First-principles data

Task: estimate the HSE06 result for rhombohedral BeCdZn2S4 (#160).
Answer: theoretical largest Eg near the Fermi energy 2.873 eV and theoretical energy separation between the highest filled and lowest empty states 2.873 eV

Q: What does HSE06 give for a neutral As-on-Al antisite (site 2 of 5) in Ga2Al5P5As2 (Cm) (28-atom cell)?
A: The theoretical largest Eg near the Fermi energy is 0.631 eV and the theoretical energy separation between the highest filled and lowest empty states is 0.531 eV.